r2SCAN gives an O atom (bonded to 1 In, 1 Ga and 1 Zn; to 1 In, 1 Ga and 2 Zn without the defect; 2.94 Å from the defect) at interstitial H (charge -1; as a hydroxyl; nearest metals Ga at 2.4 Å, Zn at 2.6 Å, In at 2.8 Å, Zn at 3.3 Å and Zn at 3.4 Å) in amorphous InGaZnO4 of low density (4.75 g/cm³) (remark: not checked against measurements; a learned potential made the glass; metals trap two of the electrons, and in HSE06 such forms are almost never as stable as charge +1; includes a lasting rearrangement of the glass; without the cell's charged background, about 0.2 eV higher per unit of positive charge; with the core hole its sign may differ) an initial-state O 1s core-level shift (CLS) from the mean O binding energy in the defect-free film of -0.22 eV and an initial-state chemical shift of the O 1s XPS binding energy from the same atom's defect-free value of 0.10 eV.